First-principles data

compound; space group; system; theory; remark; result
La,Gd-codoped polar orthorhombic (Pca2_1) Hf0.5Zr0.5O2 with La on 6.25% and Gd on 6.25% of the cation sites and compensating vacancies on 3.12% of the O sites; -; stress-free, one quasi-random Hf14Zr14La2Gd2O62 cell; PBEsol; not checked against measurements; "K_VRH 197 GPa; isotropic aggregate shear modulus, (GV + GR)/2 85 GPa"
amorphous In-Ga-Zn oxide (In:Ga:Zn = 2:3:1); -; O atom (neighbours Ga at 1.83 Å (which has 4 O), Ga at 1.88 Å (4 O), In at 2.12 Å (5 O)), defect-free, quenched sample 7, 1 eV broadening, energy scale calibrated to ZnO's measured peak; r2SCAN with a full core hole; "such values missed their lab check; a learned potential made the glass"; "X-ray absorption onset E_onset at the O K edge (0.25 Mb criterion) 532.72 eV; O K-edge absorption centroid position in the 528–548 eV window 538.61 eV; O K-edge XAS peak position (1st of 2 peaks) 534.3 eV; position of the 2nd of 2 oxygen K-edge absorption peaks 537.1 eV"
amorphous 3:1:2 indium-gallium-zinc oxide; -; "O atom (bonded to 1 In, 1 Ga and 2 Zn; to 2 In and 2 Zn without the defect; 2.83 Å from the defect) at interstitial H (charge -1; as a hydroxyl; nearest metals In at 2.5 Å, In at 2.6 Å, Zn at 2.6 Å, Zn at 2.7 Å and Zn at 2.7 Å)"; LAK on r2SCAN geometries; "such values missed their lab check; a learned potential made the glass; metals trap two of the electrons, and in HSE06 such forms are almost never as stable as charge +1; includes a lasting rearrangement of the glass"; ¹⁷O QCC (C_Q) 1.98 MHz
(0001) face of bare rhenium; -; ordered monolayer of the amine C4H11N (R-NH2 → RNH2*, R = butyl); BEEF-vdW on rev-vdW-DF2 geometries; this kind of calculation missed its lab check; coverage Γ of lowest E per molecule (tested at 3.81, 4.36 and 5.08) 3.81 molecules/nm²
Rh(C2O4)(H2O)4⁺ (aq); -; "octahedral, singlet, ligand bound by 2 carboxyl O; ligand, in any protonation state: oxalate"; ωB97M-V/SMD//B3LYP-D4 with no outer waters; -; "E(HOMO) -10.214 eV; lowest unoccupied molecular orbital (LUMO) energy (state may be diffuse) -0.214 eV; implicit solvation energy -483.1 kJ/mol; dipole moment relative to the centre of mass 19.84 D"
Nb4N3; I4/mmm; Pd_Nb, the lowest of the inequivalent sites; r2SCAN; -; "net Bader charge of palladium -0.38 e; Pd site moment, m(Pd) 0 μB; Ω_rel 2.5 Å3; minimum Pd-N distance 2.45 Å; minimum Pd-Nb distance 2.64 Å"
wurtzite ZnO; P63mc; Li on Zn's site next to interstitial Li, charge 0, Cs symmetry, local vibrational mode: the 8th highest of 8, in a phonon gap; r2SCAN; "its lab check passed, but had no case like this; the structure may be metastable in r2SCAN"; "harmonic wavenumber 279 cm⁻¹; harmonic ω, ⁷Li→⁶Li at both defect Li sites 285 cm⁻¹"
gaseous AsHF; -; name: fluorohydridoarsenic; binary-encounter-Bethe (BEB) theory on G0W0 levels//ωB97X-D3(BJ); not checked against measurements; "Maxwellian-averaged ionization rate coefficient at an electron temperature of 2 eV 1.5e-16 m³/s; Maxwellian-averaged ionization rate coefficient at an electron temperature of 3 eV 1.2e-15 m³/s; Maxwellian-averaged ionization rate coefficient at an electron temperature of 5 eV 7.2e-15 m³/s; Maxwellian-averaged ionization rate coefficient at an electron temperature of 10 eV 3.6e-14 m³/s"
Mo; Im-3m; substitutional-interstitial Mn-O pair (Mn on the Mo site), 108-site supercell, 3.24 Å apart, sharing 2 host neighbours, O beside 4 Mo; r2SCAN; "not checked against measurements; the functionals find different magnetic states; this functional magnetizes the host in some of these cells, perhaps spuriously"; binding energy of the complex (positive if association is favoured) 0.156 eV
V2N; P-31m; interstitial In; r2SCAN; not checked against measurements; dissolution energy of In, referenced to bulk In 7.55 eV
hexagonal La2O3; -; Cr_La, net spin 0 μB at charge +3 and 1 μB at charge +2; DD-r2SCAN + one-dimensional multiphonon theory with HSE06 coupling; "the host also self-traps holes; such values missed their lab check badly, and real capture can be far faster"; direct nonradiative multiphonon hole capture cross section at T = 300 K, initial charge state +2 2.8e-18 cm²
Si nitride Si-N scission by H3PO4 (Si(NH2)2F-NHSiH3 cluster, aqueous phase); -; 6 further explicit waters, etchant at 1 mol/L, associative path; r2SCAN-D4/SMD//B3LYP-D4; "this method missed its lab check; in ωB97M-V/SMD it lies below a neighboring minimum, so is no barrier from that side"; Gibbs free energy of TS5 (H transfer) relative to the separated reactants at 25 °C -74.5 kJ/mol
h-BN; -; P_i; DD-RSH-CAM; "a lower state may be missing; this method missed its lab check"; "(-/3-) defect level above the top of the valence band 5.22 eV; (-/3-) defect level below the bottom of the conduction band 1.51 eV"
Ta2AlC; P63/mmc; sodium hopping between interstitial positions; r2SCAN; -; "m_Na, lowest-energy state 0 μB; relaxation volume Ω_rel of the lowest-energy state 15.6 Å3; shortest Na-Al distance in the lowest-energy state 2.29 Å; shortest Na-Ta distance in the lowest-energy state 2.62 Å"
4H-SiC; -; C_Si-F_C complex, 4H polytype, charge 0, spin 1/2, on the hexagonal site of Si and the quasi-cubic site of C, about Cs symmetry, nucleus: Si with 4 C at 1.88 to 1.90 Å, 2.64 Å from the atom with the most spin, mean of 2 alike; PBEsol on HSE06 geometries; -; net unpaired spin inside the atomic Voronoi polyhedron 0.037 electrons
amorphous 1:4:1 indium-gallium-zinc oxide; -; "O atom (bonded to 1 In and 2 Ga; 3.93 Å from the defect) at an O vacancy (charge 0; the missing O was bonded to 1 In, 1 Ga and 1 Zn; nearest metals Ga at 1.5 Å, In at 1.8 Å, Zn at 2.5 Å, Ga at 3.3 Å and Ga at 3.5 Å)"; r2SCAN; "such values missed their lab check; a learned potential made the glass"; "¹⁷O QCC (C_Q) 3.90 MHz; EFG asymmetry parameter η 0.35"
diamond (C); -; B_C-Si_C complex, charge 0, spin 1/2, about C3v symmetry, nucleus: B with 3 C at 1.54 Å and 1 Si at 1.83 Å, part of the defect and with the most spin; HSE06; in a test radical the isotropic part was over 25% off the all-electron value; "¹¹B Fermi contact term A_iso 23.4 MHz; b(¹¹B) (A∥ = a + 2b) 28.7 MHz"
α-cristobalite SiO2(101) surface with 4.9 single silanol groups per nm²; -; "band of the rock of CH3 bonded to Si (the highest in wavenumber of 3 such; 3 modes per cell) at the reacting site before the step O-SiMe3* + Si2Cl6 → O-Si(SiCl3)Cl2* + SiMe3Cl (earlier: SiMe3(NMe2) binds at O-H and loses NMe2 as HNMe2; SiCl3 = trichlorosilyl), 1.6 nm² cell"; r2SCAN+rVV10; not checked against measurements; infrared intensity per cell for polarization perpendicular to the surface 23 km/mol
otherwise H-covered Si(111); -; gain peak (mostly the antisymmetric deformation of BH3 bonded to Si) in the infrared difference spectrum (after less before, reacting groups only, field normal to the surface, 20 cm-1 line width) of the step B2H6(g) → BH3* + BH3(g) (at two neighbouring top atoms (bare Si and bare Si)), 1.2 nm² cell; r2SCAN+rVV10; the product may have lower forms; harmonic wavenumber 1053 cm⁻¹
β-Si3N4; -; As_N, 6h N site, charge -2, As relaxed off the site; r2SCAN; -; "d(As–Si) for the 2 closest Si neighboring As or its starting site 2.20 Å; As–Si stretching force constant for the 2 nearest Si atoms among the neighbors of As and of its initial site 14.4 eV/Å²; 3rd shortest As–Si distance, counting neighbors of As and of its unrelaxed position 2.23 Å; As–Si stretching force constant for the 3rd nearest Si among the neighbors of As and of its initial site 12.0 eV/Å²"
alpha-Al2O3; -; Ca_Al, charge 0, spin 1/2, about C1 symmetry, nucleus: O with 3 Al at 1.86 to 1.96 Å, 1 O at 2.12 Å and 1 Ca at 2.15 Å, with the most spin; DD-PBE0 on HSE06 geometries; -; "isotropic part of the ¹⁷O hyperfine tensor -75.2 MHz; ¹⁷O dipolar hyperfine coupling T (A∥ = a_iso + 2T) -79.0 MHz; oxygen-17 quadrupole coupling constant (QCC) -7.53 MHz; net unpaired spin inside the atomic Voronoi polyhedron 0.472 electrons"
amorphous-phase La2Si2O7; -; reaction Si-O + H2S → Si-SH + H-O of one molecule with one Si-O bond, at one 1.65 Å bond picked for a low transition state, with the attacked Si bonded to 4 O, and the leaving O to 1 Si and 2 La at angles of 96° and 108° to the bond; r2SCAN+rVV10; "a learned potential made the glass; other bonds change too; the molecule falls apart with no barrier; the attacked bond doesn't fully break"; reaction-energy zero-point correction ΔZPE (free gas and pristine glass as reference) 0.15 eV
shorted MFM stack of CoAl(110)/o-ZrO2(001) (Pca21)/CoAl(110); -; 8 cation planes thick, CsCl-type CoAl strained to fit the film, abrupt single-domain model, polarization counted from cubic fluorite; LDA on r2SCAN+rVV10 geometries; "the same calculation in r2SCAN+rVV10 missed its lab check; the electrode is strained by up to 6.5%; sensitive to spin; includes any change in the interface's bonding"; Φn(P away from electrode) − Φn(P toward electrode) -1.05 eV
zircon (ZrSiO4); -; P_Si-H_i complex, charge -2, C1 symmetry, local vibrational mode: the highest of 2, mainly a stretch of P-H; r2SCAN; the structure may be metastable in r2SCAN; "fraction of the mode's kinetic energy localized on the defect's H atom 0.97; squared amplitude of the normalized mass-weighted eigenvector on a P atom 1.39 Å from the defect H 0.03; inclination to the c axis of the motion of the hydrogen atom in the defect 54 °"